Calculated properties

compound; space group; system; experiment; functional; result
CdIn2Se4; I41/amd; -; CdIn2Se4 (pseudocubic, P-42m): band gap 1.61 eV (300 K, indirect, optical); HSE06; "computed widest DOS gap near the Fermi level EF 1.078 eV; computed HOMO-LUMO gap 1.078 eV"
ordered Ga3.5Al0.5N3P; Cm; neutral aluminum antisite on the gallium site (site 6 of 7), 32-atom cell, from the pure elements; -; r2SCAN; formation energy E_f -1.19 eV